Simulation summary

r2SCAN predicts that TiCu2 [Cmcm] (+0.75% uniaxial strain along [001]) has a maximum distance from Ti to its first-shell neighbors of 2.934 Å and a mean transverse normal strain of -0.176 %.
r2SCAN gives TiMoAs$_2$ [Pmc2$_1$] (+2% axial strain in the [001] direction) a maximum distance from Ti to its first-shell neighbors of 2.944 Å and a mean transverse normal strain of -0.617 %.
r2SCAN+rVV10 gives TiSn$_3$S$_4$Se$_4$ [Pm] (+3% axial strain in the [010] direction) a maximum distance from Ti to its first-shell neighbors of 2.665 Å and a mean transverse normal strain of -0.831 %.
r2SCAN predicts that Ti$_2$NbNi$_3$Cu$_3$Al$_3$ [Imm2] has a maximum distance from Ti to its first-shell neighbors of 2.570 Å.
r2SCAN predicts that orthorhombic TiAlO₃ [#62] (uniaxial strain ε = +3% along [010]) has a maximum distance from Ti to its first-shell neighbors of 2.247 Å and a mean transverse normal strain of -0.796 %.
r2SCAN gives TiRh2Al5 [Cm] (+1.6% uniaxial strain along [001]) a maximum distance from Ti to its first-shell neighbors of 3.377 Å and a mean transverse normal strain of -0.538 %.
r2SCAN gives Ti$_4$GeN$_2$ [Cmcm] (-1.5% axial strain in the [100] direction) a maximum distance from Ti to its first-shell neighbors of 2.189 Å and a mean transverse normal strain of 0.476 %.
r2SCAN gives B19 TiPd (-1% axial strain in the [001] direction) a maximum distance from Ti to its first-shell neighbors of 3.024 Å and a mean transverse normal strain of 0.323 %.
r2SCAN gives HfTi$_2$Se$_6$ [C2/m] ((001) in-plane biaxial strain of -1.6%) a maximum distance from Ti to its first-shell neighbors of 2.592 Å and a strain perpendicular to the (001) plane of 2.069 %.
r2SCAN predicts that ZrTi$_6$C$_2$N$_5$ [Cm] (-3% axial strain in the [010] direction) has a maximum distance from Ti to its first-shell neighbors of 2.290 Å and a mean transverse normal strain of 0.624 %.
r2SCAN predicts that TiNi$_3$ [Pmmn] (pressure: 10 GPa) has a maximum distance from Ti to its first-shell neighbors of 2.546 Å and a ΔV/V of -4.284 %.
r2SCAN+D3(BJ) predicts that Hf$_2$TiTe$_6$ [C2/m] ((100) in-plane biaxial strain of +2%) has a maximum distance from Ti to its first-shell neighbors of 2.809 Å and a strain perpendicular to the (100) plane of -2.225 %.
r2SCAN gives ZrTi3O8 [Pm] (+1.2% uniaxial strain along [010]) a maximum distance from Ti to its first-shell neighbors of 2.053 Å and a mean transverse normal strain of -0.027 %.
r2SCAN gives Ti$_2$V$_2$CN$_3$ [Cmmm] (+1.2% axial strain in the [001] direction) a maximum distance from Ti to its first-shell neighbors of 2.106 Å and a mean transverse normal strain of -0.260 %.
PBEsol predicts that CsUTiTe5 [Pmma] (+2.4% biaxial strain in the (001) plane) has a maximum distance from Ti to its first-shell neighbors of 3.106 Å and a strain perpendicular to the (001) plane of -1.085 %.
PBEsol predicts that tetragonal BaTiO$_3$ (remark: doubtful) has a maximum distance from Ti to its first-shell neighbors of 2.186 Å.